Calculated properties

zinc-blende InP, Si_In-V_P associate, charge +1, spin 1/2, about Cs symmetry, nucleus: Si with 3 P at 2.28 Å, part of the defect and with the most spin; HSE06 hybrid DFT (remark: the isotropic part lacks core polarization); eigenvalue of A(²⁹Si) closest to zero: -446 MHz; ²⁹Si A-tensor principal component of second-largest magnitude: -446 MHz; ²⁹Si HF tensor principal value Aii (largest in magnitude): -606 MHz
zinc-blende SiGe [F-43m], P on Ge's site next to P on Si's site, an ordered alloy, charge +1, spin 1/2, about C3v symmetry, nucleus: Si with 1 P at 2.30 Å and 3 Ge at 2.40 to 2.42 Å, 4.03 Å from the atom with the most spin, mean of 3 alike; HSE06 hybrid DFT (remark: the isotropic part lacks core polarization); eigenvalue of A(²⁹Si) closest to zero: 6.11 MHz; ²⁹Si A-tensor principal component of second-largest magnitude: 7.88 MHz; ²⁹Si HF tensor principal value Aii (largest in magnitude): 8.59 MHz
beta-SiC, P_Si-V_Si associate, 3C polytype, charge -1, spin 1, about Cs symmetry, nucleus: Si with 4 C at 1.83 to 1.91 Å, 1.83 Å from the atom with the most spin, mean of 2 alike; HSE06 hybrid DFT (remark: the isotropic part lacks core polarization); eigenvalue of A(²⁹Si) closest to zero: 10.9 MHz; ²⁹Si A-tensor principal component of second-largest magnitude: 11.7 MHz; ²⁹Si HF tensor principal value Aii (largest in magnitude): 12.4 MHz
diamond cubic Si [Fd-3m], Pt_Si-Sn_Si associate, charge -1, spin 1/2, about C1 symmetry, nucleus: Si with 1 Pt at 2.31 Å and 3 Si at 2.33 to 2.37 Å, 2.31 Å from the atom with the most spin; HSE06 hybrid DFT (remark: sensitive to the k-mesh; rough, as it's sensitive to the k-mesh; the isotropic part lacks core polarization); eigenvalue of A(²⁹Si) closest to zero: -99.9 MHz; ²⁹Si A-tensor principal component of second-largest magnitude: -102 MHz; ²⁹Si HF tensor principal value Aii (largest in magnitude): -156 MHz